crystal & symmetry & method & 4d orbital population per Cd atom (occupied states) & centre of gravity of the occupied Cd 4d states with respect to the top of the valence band [eV] & 2p orbital population per C atom (occupied states) & centre of gravity of the occupied C 2p states with respect to the top of the valence band [eV] & 2p orbital population per O atom (occupied states) & centre of gravity of the occupied O 2p states with respect to the top of the valence band [eV] \\
\hline
C5H6CdCl3N3O2 & C2/c & r²SCAN+rVV10 & 10 & -6.76 & 2.6 & -5.40 & 4.4 & -3.19 \\